At the HISS level, TaAl2 (Pmmn) shows a volume of 16.8 Å³/atom.

At the GGA-PBEsol level, Mg2In (I4/mmm) shows a volume of 22.6 Å³/atom.